First-principles data

Task: estimate the HISS result for a Ga DB backed by three N atoms near the interface of SiO2 with the polar faces of Al0.25Ga0.75N (0.6 Å into the Al0.25Ga0.75N from interface 1, the metal face, (0001), of Al0.25Ga0.75N against SiO2, total charge 0, reaction: Ga• + H2O → Ga-OH + H) (remark: one path at one site in one model; the released atom ends up bonded, not free; an end point may not be fully relaxed; may include a change elsewhere in the stack; the end is hardly a minimum; the reactants have a lower arrangement; the products have a lower arrangement; not checked against measurements).
Answer: reaction energy 1.97 eV

Q: What does a collision-limit estimate on ωB97M-V//PBE0-D3(BJ) give for the gas-phase reaction YCp2(NEtMe) → YCp2 + NEtMe (remark: not checked against measurements)?
A: The log10(k∞,max/s⁻¹) at 200 °C is -18.7, the log10(k∞,max/s⁻¹) at 300 °C is -11.9 and the log10(k∞,max/s⁻¹) at 400 °C is -7.1.

Q: What does ωB97X-D3(BJ) give for gaseous ZrCl3(NH2) (name: amidotrichlorozirconium)?
A: The ZPE is 0.766 eV, the harmonic frequency of the softest vibrational mode is 43 1/cm and the max. harmonic vib. freq. is 3654 1/cm.

Task: estimate the r2SCAN-D4/SMD//B3LYP-D4 result for the breaking of the Si-O bond by H2O attack on Si(CH3)2(OH)-OSi(OH)3 (a molecular model of low-k organosilicate) in aqueous media (3 additional explicit water molecules, pure water, associative mechanism) (remark: this method missed its lab check).
Answer: free energy of the pre-reaction complex with respect to the isolated reactants at 25 °C -4.4 kJ/mol, G_rel of the 1st intermediate (adduct, T = 25 °C, referenced to separated reactants) 108.1 kJ/mol, Gibbs energy ΔG of the 2nd intermediate (addition complex) relative to the infinitely separated reactants at 25 °C 103.7 kJ/mol, Gibbs energy ΔG at 25 °C of the third TS referenced to the separated reactants (Si–O bond rupture accompanied by 3 hydrogen transfers) 118.3 kJ/mol and ΔGPC relative to isolated reactants (T = 25 °C) 9.4 kJ/mol

Task: estimate the HSE06-D3(BJ)//r2SCAN+rVV10 result for the reaction H* + H* → H2(g) (recombinative desorption) at neighbouring atoms of two dimers in one row (Si-H and C-H) on H-covered Si(001)-2×1 (2.36 nm² cell) (remark: r2SCAN+rVV10 missed its lab check on barriers).
Answer: activation energy 3.22 eV and Ea,rev (from adsorbed products) 0.40 eV

Q: What does rev-vdW-DF2 on r2SCAN+rVV10 geometries give for one Xe atom in hydrogenated amorphous silicon carbonitride (a-SiCN:H, 39 at.% H, Si36N22C28H54 cell) (remark: not checked against measurements; the glass is a bond-switching model)?
A: The gas permeation barrier, taken as the maximum insertion energy along the easiest path through the glass with respect to the free gas (median of 5 supercells) is 1.55 eV and the median of ETS − E_min for diffusion over 5 cells (TS: highest point of the easiest path through the glass, min: lowest-energy site) is 1.41 eV.

Task: estimate the DD-r2SCAN result for In on Si's site next to interstitial Cu in diamond cubic Si (space group Fd-3m) (in its lowest form at each charge).
Answer: Ω_rel at q = 0 16.5 Å³, lower bound over defect orientations of the formation energy change per unit tensile biaxial strain in the (001) plane, defect charge 0 -133 meV/%, maximum dE_f/dε over defect orientations for biaxial tensile strain in the (001) plane, charge state 0 -122 meV/%, strain derivative of the defect formation energy for uniaxial stress along [110] (tensile strain positive), charge state 0, minimum over defect orientations -62 meV/% and dE_f/dε for uniaxial stress ∥ [110] (ε > 0 in tension, q = 0, max. over orientations) -53 meV/%

Task: estimate the r2SCAN with spin–orbit coupling + Boltzmann transport with a constant relaxation time result for Cs2Cu5Se4 (space group Cmcm) (at the r2SCAN equilibrium geometry, lattice constants ordered a < c < b) (remark: the same calculation in r2SCAN missed its lab check on Hall coefficients for a constant mean free path; a component's sign depends on the scattering that is assumed; so anisotropic that a polycrystal's value can lie far from the mean; numerically unsure, as it hardly conducts in one direction).
Answer: ordinary Hall coefficient for B ∥ a and ωcτ ≪ 1 at 295 K (RH < 0 for electrons) 77.7 ×10⁻¹⁰ m³/C, normal Hall coefficient at 295 K (low field along b, negative for n-type conduction) 6.17 ×10⁻¹⁰ m³/C, ordinary Hall resistivity per unit field ρH/B at 295 K for weak B along c (negative for electron-like conduction) -7.82 ×10⁻¹⁰ m³/C and orientation-averaged normal Hall coefficient at 295 K (low field, negative for n-type conduction) 25.3 ×10⁻¹⁰ m³/C

Q: What does DFT-r2SCAN give for Ta at the Σ3 (111)[1-10] symmetric tilt grain boundary in fcc Cu (one solute atom per 0.66 nm²) (remark: this method missed its lab check)?
A: The energy change on moving the solute from a substitutional site in bulk Cu to the most stable segregation site is -0.01 eV.

Q: What does DFT-HSE06 give for a single N-for-S substitution in a freestanding 2H-MoS2 monolayer strained in plane to εxx = εyy = +4% (remark: such sites, shapes and spins missed their lab check)?
A: The μ_spin, net, at charge -1 is 0.0 μ_B, the nearest-neighbor N–Mo distance in charge state -1 is 2.02 angstrom and the Bader charge on N (q = -1) is -1.18 e.

Q: What does DFT-r2SCAN give for a Ga atom (bonded to 4 O; 3.02 Å from the defect) at an O vacancy holding one H (charge +1; as H on metal; the missing O was bonded to 3 In; nearest metals In at 2.0 Å, In at 2.2 Å, In at 2.2 Å, Ga at 3.0 Å and Zn at 3.1 Å) in amorphous indium gallium zinc oxide with an atomic ratio of In:Ga:Zn = 4:2:3 (remark: such values missed their lab check; a learned potential made the glass)?
A: The C_Q(⁷¹Ga) is 12.9 MHz and the ηQ is 0.22.

Q: What does r2SCAN+rVV10//rev-vdW-DF2 give for SiCl2N(CH3)2 adsorbed on the Si-terminated TaSi2(10-12) surface (remark: the same calculation in rev-vdW-DF2 missed its lab check)?
A: The formation energy relative to CH4(g), NH3(g), SiH4(g), HCl(g) and H2(g) is -1.83 eV.

Q: What does ωB97M-V//PBE0-D3(BJ) give for the gas-phase reaction Si(nPr)Cl3 → SiHCl3 + propene (remark: not checked against measurements)?
A: The enthalpy of activation, ΔH‡, at T = 298 K for one step is 317.5 kJ/mol, the Δ‡G (one step, 298 K, 1 bar) is 319 kJ/mol, the Δ‡G (one step, 500 K, 1 bar) is 319 kJ/mol and the Δ‡G (one step, 700 K, 1 bar) is 319 kJ/mol.

Q: What does DFT (LDA) give for the tetragonal polymorph of Hf0.5Zr0.5O2 (P42/nmc) with silicon replacing 6.25% of the host cations (Hf15Zr15Si2O64 SQS supercell, one configuration, matched to the polar phase's (001) plane at -2% biaxial strain, own lowest-energy orientation) (remark: not checked against measurements; the tetragonal cell is distorted, and is tetragonal only on average)?
A: The shortest edge length of the pseudo-cubic unit cell is 4.880 angstrom, the intermediate pseudocubic lattice parameter is 5.122 angstrom and the longest pseudocubic lattice parameter is 5.168 angstrom.

Q: What does transition-state theory on optB88-vdW//r2SCAN+rVV10 give for the reaction MoO2Cl2 → MoO2Cl2* (between the inhibitors) at a full inhibitor layer of ethanethiol (bound by EtSH → C2H5S* + ½ H2; 5.9 per nm²) on bare Mo(110) (1.54 nm² cell, gas at 10 Pa) (remark: not checked against measurements; from a constrained structure, not a true saddle; the adsorbed precursor is ionized, so this holds only at about one per cell; the inhibitors move aside, over an unknown barrier; the top may be a constrained point on the way into the layer; with estimated vibrations)?
A: The Arrhenius activation energy at 400 °C, relative to the adsorbed state is 1.06 eV and the log10(k/s⁻¹) from the adsorbed state at 400 °C is 4.2.

Task: estimate the CCSD(T)//ωB97X-D3(BJ) result for the gas-phase ion-pair dissociation e⁻ + CaI2 → CaI⁺ + I⁻ + e⁻ (remark: not checked against measurements).
Answer: thermochemical threshold Eth(0 K) 6.72 eV

Task: estimate the DFT-r2SCAN result for an O atom (bonded to 3 In and 1 Ga; 3.31 Å from the defect) at an O vacancy (charge +2; the missing O was bonded to 2 In and 1 Ga; nearest metals Ga at 2.1 Å, In at 2.4 Å, In at 2.7 Å, Ga at 3.0 Å and Ga at 3.4 Å) in amorphous InGaO_x (In/Ga = 1/2) (remark: not checked against measurements; a learned potential made the glass; without the cell's charged background, about 0.2 eV higher per unit of positive charge; with the core hole its sign may differ).
Answer: initial-state O 1s core-level shift (CLS) from the mean O binding energy in the defect-free film -0.16 eV and initial-state O 1s core-level binding energy shift relative to the same atom in the defect-free structure 0.22 eV

Q: What does r2SCAN+rVV10 give for TiO2 in the rutile structure with Y on 1 of the Ti sites and F on 1 of the O sites in 8 formula units (most stable configuration found, cell and ions fully relaxed, Cm symmetry) (remark: not checked against measurements)?
A: The Y-site ECoN is 6, the maximum displacement d_max of Y from its ideal site is 0.04 angstrom, the maximum displacement d_max of O from its ideal site is 0.27 angstrom and the maximum displacement d_max of F from its ideal site is 0.06 angstrom.

Task: estimate the rev-vdW-DF2 result for CH3Br* → CH3* + Br* on the Si-terminated Mo3Si(110) surface.
Answer: length of the breaking C-Br bond in the transition state 2.62 angstrom, rigid-slab imaginary frequency at the first-order saddle point, given as a positive number 326 1/cm, q_ads(TS), net Bader charge -0.35 e and ZPVE correction to the forward barrier height -0.09 eV

Task: estimate the r2SCAN+rVV10 result for wurtzite Al0.75Sc0.25N with Ga on 8.33% of the cation sites ((0001) film at 0% biaxial strain, one quasi-random Al32Sc12Ga4N48 cell, lowest unconstrained path found for polarization reversal in 48 formula units) (remark: not checked against measurements).
Answer: ferroelectric switching barrier 76.9 meV per formula unit

Q: What does DFT-HSE06 give for Ge on In's site next to N on O's site in bixbyite In2O3 (space group Ia-3) (charge +3, spin 1/2, on the In site with 6 O at a mean 2.19 Å, about C1 symmetry, nucleus: In with 5 O at 2.09 to 2.17 Å, 3.03 Å from the atom with the most spin)?
A: The CQ(¹¹⁵In) is 327 MHz, the quadrupolar asymmetry parameter ηQ is 0.17, the local spin population from Voronoi analysis is 0.004 electrons, the site-projected net spin of s character (PAW sphere) is -0.001 electrons and the integrated d spin density inside the atomic PAW sphere is 0.001 electrons.

Task: estimate the RPBE//rev-vdW-DF2 result for dissociation of adsorbed SiH3OC(CH3)(CHC(CH3)(O)) into adsorbed acetylacetonate (acac) and adsorbed SiH3 on the Co/Si-terminated (100) surface of CoSi (acac: acetylacetonate) (remark: not checked against measurements; a lower, chelated state may have been missed).
Answer: energy of reaction with all species adsorbed separately 0.10 eV

Q: What does r2SCAN-D4//ωB97X-D3(BJ) give for the gas-phase dissociative ionization e⁻ + Ge(NMe2)3 → Ge(NMe2)2⁺ + NMe2 + 2 e⁻ (remark: not checked against measurements)?
A: The thermochemical threshold Eth(0 K) is 8.15 eV.

Q: What does HISS give for the N_O defect in melt-quenched amorphous InGaZnO4 (quench rate: 270 K/ps) (O site originally coordinated by Ga (1.88 Å), two In (2.08 and 2.36 Å) and Zn (2.28 Å)) (remark: a learned potential made the glass; not checked against measurements, and a related check on crystals missed; one site in one model; includes a lasting rearrangement of the glass)?
A: The (1+/1-) CTL below the CBM is 1.65 eV and the (1+/1-) CTL above the VBM is 1.86 eV.